Simulation summary

C11H10ClCuN3O2 [P-1] by r²SCAN+rVV10 → elastic stiffness C11 22.4 GPa, elastic stiffness C12 12.5 GPa, elastic stiffness C13 7.7 GPa, elastic stiffness C22 40.4 GPa, elastic stiffness C23 13.4 GPa, elastic stiffness C33 33.4 GPa
Ti4TaAl5 [P4/mmm] by r2SCAN → elastic stiffness C11 250 GPa, elastic stiffness C12 55.6 GPa, elastic stiffness C13 91.4 GPa, elastic stiffness C33 195 GPa, elastic stiffness C44 125 GPa, elastic stiffness C66 40.9 GPa
Cr2TiTe4 [C2/m] by r²SCAN+rVV10 → elastic stiffness C11 95.0 GPa, elastic stiffness C12 31.8 GPa, elastic stiffness C13 32.1 GPa, elastic stiffness C22 108 GPa, elastic stiffness C23 41.9 GPa, elastic stiffness C33 114 GPa
Sc2FeRh5B2 [P4/mbm] by r2SCAN → elastic stiffness C11 342 GPa, elastic stiffness C12 140 GPa, elastic stiffness C13 157 GPa, elastic stiffness C33 330 GPa, elastic stiffness C44 107 GPa, elastic stiffness C66 117 GPa